Task: estimate the r2SCAN meta-GGA result for hexagonal Mo4GaAlC2 (P-6m2).
Answer: interband ε2 (0.5 eV) 44, interband ε2 (0.75 eV) 21, interband ε2 (1 eV) 21, interband ε2 (1.25 eV) 32, interband ε2 (1.5 eV) 33 and interband ε2 (2 eV) 12

Q: What does r2SCAN meta-GGA give for Cu2AuZn3 (Cmmm)?
A: The interband ε2 (3 eV) is 9.2 and the interband ε2 (5 eV) is 4.9.

Task: estimate the r2SCAN+rVV10 result for rhombohedral ThReI (R-3m).
Answer: interband ε2 (3 eV) 9.0 and interband ε2 (5 eV) 11

Q: What does r2SCAN meta-GGA give for rhombohedral BaNi6Ga12 (R-3m)?
A: The interband ε2 (0.5 eV) is 106, the interband ε2 (0.75 eV) is 63, the interband ε2 (1 eV) is 43, the interband ε2 (1.25 eV) is 40, the interband ε2 (1.5 eV) is 36 and the interband ε2 (2 eV) is 25.

Q: What does r2SCAN meta-GGA give for Ti9GaAl2 (P4/mmm)?
A: The interband ε2 (0.5 eV) is 83, the interband ε2 (0.75 eV) is 70, the interband ε2 (1 eV) is 49, the interband ε2 (1.25 eV) is 35, the interband ε2 (1.5 eV) is 24 and the interband ε2 (2 eV) is 23.

Q: What does r2SCAN meta-GGA give for cubic ReAl12 (Im-3)?
A: The interband ε2 (0.5 eV) is 83, the interband ε2 (0.75 eV) is 49, the interband ε2 (1 eV) is 72, the interband ε2 (1.25 eV) is 72, the interband ε2 (1.5 eV) is 58 and the interband ε2 (2 eV) is 43.

Q: What does r2SCAN meta-GGA give for monoclinic LaMg11Zn (C2/m)?
A: The interband ε2 (0.5 eV) is 89, the interband ε2 (0.75 eV) is 70, the interband ε2 (1 eV) is 58, the interband ε2 (1.25 eV) is 57, the interband ε2 (1.5 eV) is 42 and the interband ε2 (2 eV) is 19.

Q: What does r2SCAN meta-GGA give for Y5IrS4 (I4/mmm)?
A: The interband ε2 (0.5 eV) is 69, the interband ε2 (0.75 eV) is 32, the interband ε2 (1 eV) is 18, the interband ε2 (1.25 eV) is 10, the interband ε2 (1.5 eV) is 5.3 and the interband ε2 (2 eV) is 4.7.

Q: What does r2SCAN+rVV10 give for trigonal Rb2Sn2BiP (P3m1)?
A: The interband ε2 (0.5 eV) is 0.58, the interband ε2 (0.75 eV) is 2.0, the interband ε2 (1 eV) is 1.8, the interband ε2 (1.25 eV) is 2.9, the interband ε2 (1.5 eV) is 4.3 and the interband ε2 (2 eV) is 5.9.

Q: What does r2SCAN meta-GGA give for orthorhombic LaScCu3 (Cmcm)?
A: The interband ε2 (0.5 eV) is 103, the interband ε2 (0.75 eV) is 64, the interband ε2 (1 eV) is 49, the interband ε2 (1.25 eV) is 35, the interband ε2 (1.5 eV) is 20 and the interband ε2 (2 eV) is 9.1.

Q: What does r2SCAN meta-GGA give for Y2CuIn (P4/mmm)?
A: The interband ε2 (3 eV) is 14 and the interband ε2 (5 eV) is 7.2.

Q: What does r2SCAN meta-GGA give for tetragonal Hf2TiNbO (P4/mmm)?
A: The interband ε2 (0.5 eV) is 58, the interband ε2 (0.75 eV) is 40, the interband ε2 (1 eV) is 38, the interband ε2 (1.25 eV) is 33, the interband ε2 (1.5 eV) is 31 and the interband ε2 (2 eV) is 19.

Task: estimate the r2SCAN meta-GGA result for Ca3InN (Pm-3m).
Answer: interband ε2 (0.5 eV) 22, interband ε2 (0.75 eV) 8.7, interband ε2 (1 eV) 5.8, interband ε2 (1.25 eV) 4.8, interband ε2 (1.5 eV) 5.6 and interband ε2 (2 eV) 6.2

Q: What does r2SCAN+rVV10 give for trigonal W3MoTe2Se4S2 (P3m1)?
A: The interband ε2 (0.5 eV) is 0.03, the interband ε2 (0.75 eV) is 0.08, the interband ε2 (1 eV) is 0.22, the interband ε2 (1.25 eV) is 1.7, the interband ε2 (1.5 eV) is 3.2 and the interband ε2 (2 eV) is 8.3.

Task: estimate the r2SCAN meta-GGA result for tetragonal FeNiP (P4/nmm).
Answer: interband ε2 (3 eV) 17 and interband ε2 (5 eV) 8.5

Q: What does r2SCAN meta-GGA give for hexagonal ErAgPb (P-62m)?
A: The interband ε2 (0.5 eV) is 22, the interband ε2 (0.75 eV) is 18, the interband ε2 (1 eV) is 22, the interband ε2 (1.25 eV) is 26, the interband ε2 (1.5 eV) is 26 and the interband ε2 (2 eV) is 21.